Simulation summary

We ran r2SCAN+rVV10 on the reaction AlHMe2 → AlMe2* + H* (AlHMe2 = hydridodimethylaluminium) at a full inhibitor layer of butanethiol (bound by BuSH → C4H9S* + ½ H2; 6.1 per nm²), less one molecule per cell, on bare Cu(111) slab (A = 1.48 nm² per cell) and found that its partial charge of the reacting Al atom at the transition state from Bader analysis is 2.29 e and its partial charge of the reacting H atom at the transition state from Bader analysis is -0.48 e.
When the reaction O-H* + AlHMe2 → O-AlHMe* + CH4 (AlHMe2 = hydridodimethylaluminium) at a full inhibitor layer of (dimethylamino)trimethylsilane (bound by SiMe3(NMe2) + H* → SiC3H9* + C2H7N; 2.8 per nm²), less one molecule per cell, on a-SiO2 with a surface OH coverage of 4.1 per nm² (surface cell area 1.45 nm², p = 10 Pa) is calculated with transition-state theory on ωB97M-V//r2SCAN+rVV10 (remark: not checked against measurements; one patch of a glass that a learned potential made; the slab has a lower form; with estimated vibrations), the Arrhenius activation energy E_a with the adsorbed state as initial state, T = 250 °C is 0.71 eV, the decadic logarithm of the rate coefficient in s⁻¹ for reaction out of the adsorbed state at 250 °C is 6.3, the log10 of the rate constant of the reverse reaction in s⁻¹ at 250 °C is -11.6, the E_a,des of the gaseous product at 250 °C (Arrhenius) is 0.10 eV, the common logarithm of k_des in s⁻¹ for the volatile product at 250 °C is 11.9 and the log10 of the probability of reaction per gas-surface collision at 250 °C is -3.6.
When the reaction C6H9* + H2 → BuCCH + H* at a full inhibitor layer of 1-hexyne (bound by BuCCH → C6H9* + ½ H2; 5.4 per nm²) on bare W(110) slab (A = 1.48 nm² per cell) is calculated with r2SCAN+rVV10 (remark: this method missed its lab check on layers' densities and losses; a barrierless path may exist; a higher saddle may lie on the way; a lower path may exist; the saddle may be that of another motion), the energy barrier with respect to the adsorbed state is 0.44 eV, the transition-state energy relative to the separated reactants is 0.42 eV and the highest energy barrier from a minimum lying on the path itself is 1.16 eV.
When the reaction Ru(EtCp)2 → C14H17Ru* + H* (by C-H scission; Ru(EtCp)2 = bis(ethylcyclopentadienyl)ruthenium) at a full inhibitor layer of acetic acid (bound by AcOH + OH* → C2H3O2* + H2O; 3.8 per nm²) on disordered RuO2 layer on Ru(0001), with 3.8 OH per nm² (a model of ruthenium's native oxide) (1.57 nm² cell) is calculated with rev-vdW-DF2//r2SCAN+rVV10 (remark: not checked against measurements; its electronic state is in doubt; one patch of a glass that a learned potential made), the reaction energy to the adsorbed products, relative to the separated reactants is 0.14 eV.